DFT results

When a neutral Ba monovacancy in BaGd$_2$O$_4$ (Fd$\bar{3}$m) (28-atom host supercell, chemical potentials taken from the elemental phases) is calculated with PBEsol, the E$_f$ is 8.05 eV.
When neutral interstitial O in W$_2$Mo$_2$S$_5$Te$_3$ (P3m1) (48-atom host supercell, chemical potentials taken from the elemental phases) is calculated with r2SCAN+rVV10 (remark: doubtful: the cells may differ in a second way, such as a distortion that only some of them made, so their differences needn't come from the stated change), the E$_f$ is -1.20 eV.
When a neutral Te vacancy (site 2 of 4) in Ge4Sb2Te7 (R-3m) (52-atom cell, from the pure elements) is calculated with r2SCAN+rVV10+SOC (remark: doubtful: it includes the strain energy of another functional's geometry), the E$_f$ is 1.55 eV.
When a neutral In-on-Cu antisite in AgCu$_4$In (F$\bar{4}$3m) (24-atom host supercell, chemical potentials taken from the elemental phases) is calculated with BLYP (remark: doubtful: it includes the strain energy of another functional's geometry), the E$_f$ is 1.64 eV.
When a neutral Y vacancy in YZn6Ga2 (P4/mmm) (36-atom cell, from the pure elements) is calculated with optPBE-vdW (remark: doubtful: it includes the strain energy of another functional's geometry), the E$_f$ is 2.76 eV.
When a neutral Ni monovacancy (site 1 of 3) in Ca$_2$Ni$_4$CuGe$_3$ (P$\bar{4}$m2) (30-atom host supercell, chemical potentials taken from the elemental phases) is calculated with rMS-RPBEl (remark: doubtful: it includes the strain energy of another functional's geometry), the E$_f$ is 0.90 eV.
We ran PBEsol on a neutral Mo monovacancy in MoCoGe$_4$ (Pmc2$_1$) (24-atom host supercell, chemical potentials taken from the elemental phases) and found that its E$_f$ is 1.58 eV.
We ran PBEsol on a neutral Al-on-Cu antisite in TaCuAl$_2$ (P4/mmm) (32-atom host supercell, chemical potentials taken from the elemental phases) and found that its E$_f$ is 0.17 eV.
When a neutral Mg monovacancy in Mg$_3$Y$_3$IrAgCu (P3) (27-atom host supercell, chemical potentials taken from the elemental phases) is calculated with MACE-MPA-0 (machine-learned potential), the E$_f$ is 1.40 eV.
When a neutral Sc monovacancy in InScO$_3$ (R3m) (35-atom host supercell, chemical potentials taken from the elemental phases) is calculated with r2SCAN, the E$_f$ is 13.95 eV.
We ran r2SCAN on a neutral Ta monovacancy (next to 1 Cr, 9 Ta and 4 W) in Ta$_4$WCr (P4/mmm) (24-atom host supercell, chemical potentials taken from the elemental phases) and found that its E$_f$ is 4.15 eV.
We ran r2SCAN on a neutral Pt monovacancy in Ca$_2$PtGe$_2$ (C2/m) (30-atom host supercell, chemical potentials taken from the elemental phases) and found that its E$_f$ is 2.50 eV.
We ran r2SCAN+rVV10 on a neutral Au-on-Ni antisite in ScNi$_2$Au (P4/mmm) (32-atom host supercell, chemical potentials taken from the elemental phases) and found that its E$_f$ is 0.56 eV.
When a neutral Cu monovacancy in CuIn$_2$ (I4$_1$/acd) (24-atom supercell, In-rich conditions) is calculated with r2SCAN, the E$_f$ is 0.19 eV.
We ran r2SCAN+rVV10 on a neutral B monovacancy in Cr$_2$CoB$_2$ (P4/mbm) (40-atom host supercell, chemical potentials taken from the elemental phases) and found that its E$_f$ is 1.95 eV.
When a neutral B-on-Mn antisite in TaMnB4 (P6/mmm) (48-atom cell, from the pure elements) is calculated with LDA (remark: doubtful: it includes the strain energy of another functional's geometry), the E$_f$ is 3.75 eV.